Calculated properties

Ca₂SrF₆ in P-3m1
functional: r²SCAN+rVV10
volume: 14.1 Å³/atom

MnSnO₄H in Cc
functional: r²SCAN+rVV10
volume: 9.8 Å³/atom